According to HISS, V$_{11}$Fe(001) surface [Immm] (d$_{slab}$ = 18.6 Å) has a computed VBM–CBM gap of 0.00 eV.
At the r²SCAN level, a thin film exposing the (110) face of Pt$_{2}$Ag$_{3}$ (~9 Å slab cut parallel to {210} of the cubic parent structure, with Au occupying the outermost Ag sites) shows a computed VBM–CBM gap of 0.00 eV.
At the HSEsol level, the (110) surface of MoPt3 [Pmmm] (9.0 Å film) shows a computed VBM–CBM gap of 0.00 eV.
According to PBEsol, Sc$_{4}$In$_{2}$O(001) surface [I4/mmm] (d$_{slab}$ = 15.1 Å) has a computed VBM–CBM gap of 0.00 eV.